Computed values

Formula  Symmetry  System  Theory  Remark  Result
Ga3AlP4  P-43m  P vacancy  r2SCAN with HSE06 band edges  further charges may be stable  no. of unpaired e⁻ (charge +3) 0.00; no. of unpaired e⁻ (charge +1) 0.00; no. of unpaired e⁻ (charge 0) 1; no. of unpaired e⁻ (charge -1) 0.00; no. of unpaired e⁻ (charge -3) 0.00
CsNbB₂O₆  Pmn2₁  point defect Hᵢ  r2SCAN with HSE06 band edges  -  no. of unpaired e⁻ (charge +1) 0.00; no. of unpaired e⁻ (charge 0) 1; no. of unpaired e⁻ (charge -1) 0.00
Na₃SbO₃  I4̄3m  point defect N_O  r2SCAN with HSE06 band edges  further charges may be stable  no. of unpaired e⁻ (charge 0) 1; no. of unpaired e⁻ (charge -1) 0.00
SrCa(CO3)2  Pmc21  Ca vacancy  r2SCAN with HSE06 band edges  further charges may be stable  no. of unpaired e⁻ (charge -1) 1; no. of unpaired e⁻ (charge -2) 0.00
MgNb2O6  Pbcn  Li on Mg's site  r2SCAN with HSE06 band edges  -  no. of unpaired e⁻ (charge 0) 1; no. of unpaired e⁻ (charge -1) 0.00
Ba₂Si  Pnma  point defect B_Si  r2SCAN with HSE06 band edges  further charges may be stable  no. of unpaired e⁻ (charge +2) 1
K₂TiO₃  Cmcm  point defect F_O, site 8e at 0.37 0 0  r2SCAN with HSE06 band edges  -  no. of unpaired e⁻ (charge +1) 0.00; no. of unpaired e⁻ (charge 0) 1
CuAu-ordered Ga₂AsP  -  point defect V_Ga  r2SCAN with HSE06 band edges  -  no. of unpaired e⁻ (charge +1) 0.00; no. of unpaired e⁻ (charge -1) 0.00; no. of unpaired e⁻ (charge -2) 1; no. of unpaired e⁻ (charge -3) 0.00
Cs₃AsS₄  Pnma  point defect V_S, site 4c at 0.21 0.25 0.75  r2SCAN+rVV10 with HSE06 band edges  further charges may be stable; From another starting structure this defect rearranged the whole cell, so a lower form exists, its energies are upper limits, and its levels may be wrong  no. of unpaired e⁻ (charge +2) 0.00; no. of unpaired e⁻ (charge +1) 1; no. of unpaired e⁻ (charge 0) 0.00
Rb₂SrThS₄  P2/m  point defect Ba_Rb, site 1e at 0.5 0.5 0  r2SCAN+rVV10 with HSE06 band edges  further charges may be stable  no. of unpaired e⁻ (charge +1) 0.00; no. of unpaired e⁻ (charge 0) 1
3C-SiC  F4̄3m  point defect Li_Si  r2SCAN with HSE06 band edges  further charges may be stable  no. of unpaired e⁻ (charge 0) 3; no. of unpaired e⁻ (charge -1) 2; no. of unpaired e⁻ (charge -2) 1
Cs₂RbInP₂  Ibam  point defect Rb_In  r2SCAN+rVV10 with HSE06 band edges  further charges may be stable  no. of unpaired e⁻ (charge +2) 2; no. of unpaired e⁻ (charge +1) 1; no. of unpaired e⁻ (charge -1) 1; no. of unpaired e⁻ (charge -2) 0.00
double perovskite Sr₂SmSbO₆  -  point defect W_Sb  r2SCAN with HSE06 band edges  further charges may be stable  no. of unpaired e⁻ (charge +1) 0.00; no. of unpaired e⁻ (charge 0) 1; no. of unpaired e⁻ (charge -1) 2
orthorhombic CaTiO₃  -  point defect Ti_Ca  r2SCAN with HSE06 band edges  further charges may be stable; By its imaginary polar vibration the perfect crystal would distort at 0 K, and these numbers are for the undistorted form  no. of unpaired e⁻ (charge +2) 0.00; no. of unpaired e⁻ (charge +1) 1
tilasite (CaMg(AsO₄)F)  -  point defect La_Ca  r2SCAN with HSE06 band edges  -  no. of unpaired e⁻ (charge +1) 0.00; no. of unpaired e⁻ (charge 0) 1; no. of unpaired e⁻ (charge -1) 0.00
Ca₄NiO₆  R3̄c  point defect Oᵢ  r2SCAN with HSE06 band edges  further charges may be stable  no. of unpaired e⁻ (charge +2) 0.00; no. of unpaired e⁻ (charge +1) 1; no. of unpaired e⁻ (charge 0) 0.00
wurtzite ZnS  P6₃mc  point defect N_S  r2SCAN with HSE06 band edges  further charges may be stable  no. of unpaired e⁻ (charge 0) 1; no. of unpaired e⁻ (charge -1) 0.00
pyrochlore Y2Ge2O7  Fd-3m  Cl on O's site, site 48f at 0.42 0.12 0.12  r2SCAN with HSE06 band edges  -  no. of unpaired e⁻ (charge +1) 0.00; no. of unpaired e⁻ (charge 0) 1; no. of unpaired e⁻ (charge -1) 0.00
ScTiSbO₆  P3̄1c  point defect Ti_Sb  r2SCAN with HSE06 band edges  further charges may be stable  no. of unpaired e⁻ (charge 0) 1; no. of unpaired e⁻ (charge -1) 0.00
Ruddlesden–Popper Sr₃Ti₂O₇  -  point defect V_Sr, site 4e at 0 0 0.18  r2SCAN with HSE06 band edges  -  no. of unpaired e⁻ (charge +3) 1; no. of unpaired e⁻ (charge +2) 0.00; no. of unpaired e⁻ (charge -1) 1; no. of unpaired e⁻ (charge -2) 0.00
CaFe2O4-type SrIn₂O₄  -  point defect Sr_In, site 4c at 0.07 0.25 0.39  r2SCAN with HSE06 band edges  -  no. of unpaired e⁻ (charge +1) 0.00; no. of unpaired e⁻ (charge 0) 1; no. of unpaired e⁻ (charge -1) 0.00
Ca₅Si₂N₆  C2/m  point defect V_Si, site 4i at 0.33 0 0.43  r2SCAN with HSE06 band edges  -  no. of unpaired e⁻ (charge +2) 0.00; no. of unpaired e⁻ (charge +1) 1; no. of unpaired e⁻ (charge 0) 0.00; no. of unpaired e⁻ (charge -3) 1; no. of unpaired e⁻ (charge -4) 0.00
Ba(NO₃)Cl  Pnma  point defect K_Ba  r2SCAN with HSE06 band edges  further charges may be stable  no. of unpaired e⁻ (charge 0) 1; no. of unpaired e⁻ (charge -1) 0.00
AgSO3F  P21  F vacancy, site 2a at 0.24 0.76 0.62  r2SCAN with HSE06 band edges  -  no. of unpaired e⁻ (charge +1) 0.00; no. of unpaired e⁻ (charge 0) 1; no. of unpaired e⁻ (charge -1) 0.00